1. ZrIrGe in Pnma: DFT (r2SCAN) atomic volume 17 Å^3/atom
2. Pt3S2TeSe3, 2D sheet: AM05 (remark: doubtful) IP 5.6 eV